DFT results

Crystal; Symmetry; System; Method; Remark; Result; experiment
Br10Fe2Hf; C2/m, monoclinic; -; r²SCAN+rVV10; -; "density 4.87 g/cm³; energy above competing phases 25 meV/atom; cohesive energy 3.41 eV/atom"; -
Na2B3; I4/mmm; -; r²SCAN+rVV10; -; calculated band gap 0.90 eV; -
B4La2Ni5; C2/m, monoclinic; -; GGA-PBE; -; calculated band gap 0.00 eV; -
AlBBaO4; P63, hexagonal; -; G0W0 with spin-orbit coupling; -; calculated band gap 7.33 eV; -
CsF7W2; P4/mmm, tetragonal; -; r²SCAN+U+rVV10; -; volume 18.4 Å³ per atom; -
B8Ir3Ru5Y4; C2, monoclinic; -; GGA-PBE; -; "shear modulus 53.5 GPa; Young's modulus 147 GPa"; -
Br2CrMg2O4; Amm2, orthorhombic; -; GGA-PBE; -; formation energy -1.90 eV per atom; -
Mn3NaO6; P1, triclinic; -; GGA-PBE; -; magnetic moment 0.20 μB per atom; -
F6Ni3O6Sb4; I-43m, cubic; -; r²SCAN+U; -; magnetic moment 0.00 μB per atom; -
K3NaO9Os2; P63/mmc, hexagonal; -; r²SCAN; the magnetic order is undecided; "largest atomic moment 0.37 μB; magnetisation 0.11 T; size of the spin polarisation at Fermi level 100 %"; -
Ag2Al3Lu3Pt; P-62m, hexagonal; compare: mixture; BEEF-vdW against the same mixture; -; energy in BEEF-vdW above the mixture of its competing phases 46 meV per atom; -
AgBaFS; P4/nmm, tetragonal; -; HSE; -; calculated band gap 2.50 eV; -
B2InO6Rh; R-3, rhombohedral; start: r²SCAN; G₀W₀@r²SCAN; -; "least direct gap by G0W0 from r2SCAN 4.25 eV; excess of the least direct gap over the band gap by G0W0 from r2SCAN 0.02 eV"; -
Cs4V3F10; C2/m; -; r²SCAN+U; -; formation energy -3.03 eV per atom; -
CrO8Ti3; P-4m2, tetragonal; -; r²SCAN+U; the magnetic order is undecided; magnetic moment 0.17 μB per atom; -
potassium monofluorocarbonate; Pnma, orthorhombic; -; PBE0; -; volume 16.6 Å³ per atom; -
LiNbO3; I4/m; -; r²SCAN; -; calculated band gap 4.60 eV; LiNbO3 (R3c): optical gap 3.78 eV (single crystal, indirect, non-reduced crystal, optical absorption)
AlF6Y; R-3, rhombohedral; -; r²SCAN0; -; "calculated least direct gap 11.13 eV; density 3.29 g/cm³; energy above competing phases 41 meV/atom"; -
Na4SSe3Si; P21, monoclinic; -; GGA-PBE; -; "shear modulus 7.9 GPa; Young's modulus 20 GPa"; -
Be3Eu2F12Li2; P213, cubic; -; r²SCAN; -; "density 4.45 g/cm³; energy above competing phases 104 meV/atom; cohesive energy 5.10 eV/atom"; -
CdF6Pb2; Immm, orthorhombic; -; PBE0; -; formation energy -2.38 eV per atom; -
BCFeV; Cmcm, orthorhombic; -; r²SCAN; -; volume 8.5 Å³ per atom; -
CrGeO4; I41md, tetragonal; -; r²SCAN+U; -; states at Fermi level 0.039 per eV per atom; -
RbS; P3121, trigonal; -; r²SCAN+rVV10; -; bulk modulus 17 GPa; -